Simulation summary

| crystal | case | theory | result |
|---|---|---|---|
| gaseous SnOI2⁺ | doublet, cation of: diiodooxotin | ωB97X-D3(BJ) | Hirshfeld atomic charge of Sn 0.70 e; Hirshfeld atomic charge of O -0.13 e; Hirshfeld charge on each I atom 0.22 e; Hirshfeld spin density on Sn 0.02; Hirshfeld spin density on O 0.96; integrated spin density on each I atom (Hirshfeld partitioning) 0.01 |
| CH2C(O)O adsorbed on Mo(110) | - | rev-vdW-DF2 | Bader net charge Q_ads -1.23 e; work function change upon adsorption at one adsorbate per 1.12 nm² -0.20 eV; highest adsorbate normal-mode frequency (harmonic approximation) 3152 cm^-1 |